Computed values

B in a subsurface interstitial site below the mixed Si–Ti terminated (131) face of C54-phase TiSi$_{2}$ (axes chosen so that a < b < c, 1.4 boron atoms per square nanometre, most stable site 2.15 to 4.3 Å down) was studied in rev-vdW-DF2 (remark: this method missed its lab check on pure metals), where its energy of absorption per B atom from BH$_{3}$ gas with release of 3/2 H$_{2}$ gas (negative if exothermic) equals -0.53 eV and its ΔE relative to on-surface B equals 0.29 eV.